DFT-r2SCAN run on hexagonal InGaO₃ finished: Vzz at the In nucleus = 8.24 ×10²¹ V/m², In-site field-gradient asymmetry parameter = 0.00, magnitude of the In quadrupole coupling constant = 154 MHz, highest pure quadrupole resonance frequency of indium = 25.6 MHz, Vzz at the Ga nucleus = -4.36 ×10²¹ V/m², Ga-site field-gradient asymmetry parameter = 0.00
DFT-r2SCAN run on Ag₄AsSe₃ (Cc) finished: Vzz at the As nucleus = -17.2 ×10²¹ V/m², As-site field-gradient asymmetry parameter = 0.70, magnitude of the As quadrupole coupling constant = 129 MHz, highest pure quadrupole resonance frequency of arsenic = 69.6 MHz
DFT-r2SCAN run on La₂Pd₄GaGe₃ (P4̄m2) finished: Vzz at the La nucleus = 3.46 ×10²¹ V/m², La-site field-gradient asymmetry parameter = 0.58, magnitude of the La quadrupole coupling constant = 17.3 MHz, highest pure quadrupole resonance frequency of lanthanum = 3.57 MHz, Vzz at the Ga nucleus = -5.37 ×10²¹ V/m², Ga-site field-gradient asymmetry parameter = 0.00
DFT-r2SCAN run on Cu₂SiSeS₂ (Imm2) finished: Vzz at the Cu nucleus = 3.06 ×10²¹ V/m², Cu-site field-gradient asymmetry parameter = 0.02, magnitude of the Cu quadrupole coupling constant = 16.3 MHz, highest pure quadrupole resonance frequency of copper = 8.13 MHz, Vzz at the Si nucleus = -3.52 ×10²¹ V/m², Si-site field-gradient asymmetry parameter = 0.46
DFT-r2SCAN run on Ba₂RuRhGa₆ (Immm) finished: Vzz at the Ba nucleus = 2.25 ×10²¹ V/m², Ba-site field-gradient asymmetry parameter = 0.88, magnitude of the Ba quadrupole coupling constant = 12.8 MHz, highest pure quadrupole resonance frequency of barium = 7.21 MHz, Vzz at the Ru nucleus = -4.77 ×10²¹ V/m², Ru-site field-gradient asymmetry parameter = 0.77
DFT-r2SCAN run on LaRuP2 (P21/m) finished: Vzz at the La nucleus = -9.64 ×10²¹ V/m², La-site field-gradient asymmetry parameter = 0.60, magnitude of the La quadrupole coupling constant = 48.0 MHz, highest pure quadrupole resonance frequency of lanthanum = 9.90 MHz, Vzz at the Ru nucleus = 4.45 ×10²¹ V/m², Ru-site field-gradient asymmetry parameter = 0.07
r²SCAN+rVV10 run on Ca₂MnSb₂ (Cmc2₁) finished: Vzz at the Mn nucleus = 1.82 ×10²¹ V/m², Mn-site field-gradient asymmetry parameter = 0.84, magnitude of the Mn quadrupole coupling constant = 14.5 MHz, highest pure quadrupole resonance frequency of manganese = 3.95 MHz
DFT-r2SCAN run on VFe₆Al₅ (C2/m) finished: Vzz at the V nucleus = 0.85 ×10²¹ V/m², V-site field-gradient asymmetry parameter = 0.99, magnitude of the V quadrupole coupling constant = 1.07 MHz, highest pure quadrupole resonance frequency of vanadium = 0.205 MHz